Computed values

At the DFT-PBE level, GeSiCSn(11$\bar{2}$0) in #160 (5.6 Å thin film) shows a density of states within about 0.2 eV of the Fermi energy of 0.507 states/eV per atom. At the DFT (LDA) level, the (11-20) surface of gamma-MoC in P-6m2 (7.3 Å film) shows a specific surface energy of 4.02 J/m². At the PBEsol+D3(BJ) level, PbSiC$_2$(11$\bar{2}$0) in #160 (5.1 Å thin film) shows a work function Φ of 4.79 eV. According to PET-MAD-S 1.6 (machine-learned potential), W$_\text{Ta}$ in Nb$_4$TaN$_5$ in #187 (1 out of 4) has a ΔE$_{sub}$ of 2.10 eV. According to vdW-DF2, Cd$_\text{Al}$ in AlBN$_2$ in #8 (dopant: Cd, 12.5%) (remark: doubtful: a missing or small moment may come from starting with too little spin, or none) has a M$_{tot}$ per cell of 0.000 μB and a largest atomic spin magnetic moment of 0.000 μB. According to DFT-HSE06, CuBiSeO(100) in #129 (7.7 Å thin film) has a calculated electronic band gap of 1.26 eV. In experiments on bulk CuBiSeO (ZrSiCuAs type, P4/nmm), the band gap is 0.8 eV (indirect). According to DFT-PBEsol, Ti$_2$Hf$_2$C$_3$N in #160 has an a-axis length of 3.144 angstrom and a unit-cell edge length c of 30.62 angstrom. At the DFT (LDA) level, InMg$_2$B$_6$ in #65 shows a density of states within about 0.4 eV of the Fermi energy of 0.188 states/eV per atom. At the DFT-PBEsol level, the (001) surface of FeB-type MnB in Pnma (8.1 Å film) shows an average nearest-neighbor distance of 1.926 angstrom, a slab thickness between the outermost nuclei of 6.938 angstrom and a smallest interatomic separation of 1.702 angstrom. At the HSE06@PBE level, Na$_\text{Li}^{0}$ in Al$_2$LiNaO$_4$ in #12 (periodic cell with 32 atoms) shows a calculated maximum gap around the Fermi energy of 7.460 eV and a calculated HOMO-LUMO gap of 7.460 eV. At the DFT-PBEsol level, NiCoCaP$_2$ in #119 shows a volume per atom of 13.6 Å^3/atom. At the DFT-PBEsol level, Va$_\text{O}^{0}$ (site 1 of 3) in CaSO$_4$ in #31 (supercell size: 24 atoms, reference: pure elements) shows a ΔE$_f$ of 3.06 eV. According to optB88-vdW, ilmenite-type MgSiO$_3$(11$\bar{2}$0) (7.1 Å thin film) (remark: doubtful: it includes the strain energy of another functional's geometry) has a specific surface energy of 1.67 J/m². According to DFT-PBE, Sb$_\text{Si}$ in willemite-II Si$_3$N$_4$ (dopant: Sb, 8.33%) (remark: doubtful: the moment doesn't fit the electron count, so bands are partly filled on this k-mesh) has a M$_{tot}$ per cell of 0.891 μB and a largest atomic spin magnetic moment of 0.110 μB. According to WC, a (110) film of Y2Si2O7 (about 11 Å thick, with S for the outermost O) has a valence band maximum below the vacuum level of 6.62 eV. At the WC level, Sn$_3$ZrC$_4$ in #215 shows a hole effective mass m$_h$* harmonically averaged over directions of 0.707 m₀.